First-principles data

According to r2SCAN meta-GGA, Ti on Al's site in Mo3Al (space group Pm-3n) has a Bader charge of Ti of 1.21 e, a magnetic moment of Ti of 0 μB, a relaxation volume of 2.9 Å³ and a shortest Ti-Mo distance of 2.78 Å. According to r2SCAN on r2SCAN+rVV10 geometries, a surface Ti atom (bonded to 5 N, and to N of the adsorbate; 0.4 Å above the adsorbate-free surface's top heavy atom) beside intact adsorbed NH on clean TiN(100) surface (areal coverage of 0.86 per square nanometer) (remark: a bond of the surface opens) has a Bader charge of Ti (ground state) of 1.94 e and a Bader charge of Ti (with the core hole, counting its charge) of 1.64 e. At the r2SCAN on r2SCAN+rVV10 geometries level, a surface Ti atom (bonded to 5 O, and to O of the adsorbate; 1.5 Å below the adsorbate-free surface's top heavy atom) beside the adsorbed product of the step O-Ti(OEt)3* + H2O → O-Ti(OH)(OEt)2* + EtOH (earlier: Ti(OEt)4 monomer binds at O-H and loses OEt as EtOH) on (001)-oriented anatase TiO₂ after surface hydroxylation (4.7 × 10¹⁴ terminal OH groups/cm²) (areal coverage of 0.78 per square nanometer) (remark: the real surface's full reconstruction is left out; the product may have lower forms) shows a Bader charge of Ti (ground state) of 2.33 e and a Bader charge of Ti (with the core hole, counting its charge) of 2.11 e. According to r2SCAN meta-GGA, titanium substituting for scandium (Ti_Sc) in AlSc (space group Pm3̄m) has a Bader charge of Ti of 0.79 e, a magnetic moment of Ti of 0 μB, a relaxation volume of -7.0 Å³, a shortest Ti-Al distance of 2.84 Å and a shortest Ti-Sc distance of 3.37 Å. At the r2SCAN meta-GGA level, Ti substituting for Ru in amorphous Ru₄₆W₂₈N₂₆ (averaged over sites) (remark: a learned potential made the glass) shows a Bader charge of Ti of 1.52 e, a Bader volume of Ti of 8.9 Å³, a magnetic moment of Ti of 0 μB and a distance from Ti to its nearest atom of 1.97 Å. According to r2SCAN meta-GGA, vacancy-assisted titanium migration in NbC (space group Fm3̄m) (Nb-site substitutional–vacancy pair, vacancy also on the Nb site) has a Bader charge of Ti (at the transition state) of 1.69 e, a magnetic moment of Ti (at the transition state) of 0 μB, a relaxation volume (at the transition state) of 2.5 Å³, a shortest Ti-C distance (at the transition state) of 2.10 Å and a shortest Ti-Nb distance (at the transition state) of 2.63 Å.